Computed values

TiFe2Cd (space group P4/mmm); RPA@PBEsol (remark: doubtful: it includes the strain energy of another functional's geometry); formation energy from the elements: 0.0 eV/atom
Cs2TaI6 (space group P-3m1); MACE-MPA-0 (machine-learned potential); formation energy from the elements: -1.1 eV/atom